Calculated properties

Mg₆HfO₈ in Fm3̄m, no. 225
functional: WC
computed band gap: 4.34 eV

V2B3 in Cmcm, +2% biaxial strain in the (001) plane
functional: DFT-HSE06
computed band gap: 0.00 eV

scheelite-type BaWO4 in I41/a, -3% biaxial strain in the (001) plane, other dimensions held
functional: optB88-vdW
computed band gap: 4.56 eV

Ni₂CuIn in Pmmm, no. 47
functional: SCAN
computed band gap: 0.00 eV

NaLiAu₂F₈ in C2/m, no. 12
functional: DFT-PBEsol
computed band gap: 2.18 eV

SrAgGa₃ in Fmm2, no. 42
functional: SOGGA
computed band gap: 0.00 eV

La2Y2PSbBi2 in P2/m
functional: DFT-HSE06
computed band gap: 0.00 eV

TiZnGa in P6̄m2, no. 187
functional: DFT-HSE06
computed band gap: 0.00 eV

AgP₂ in P2₁/c, no. 14, -1% biaxial strain in the (100) plane
functional: DFT-HSE06
computed band gap: 1.15 eV

Mg4BeSe2Te3 in Imm2
functional: DFT-HSE06
computed band gap: 2.80 eV

GaAl₃N₂Sb₂ in P3m1, no. 156
functional: DFT-HSE06
computed band gap: 0.00 eV

MgZn4Se2Te3 in I-4m2
functional: LAK
computed band gap: 1.94 eV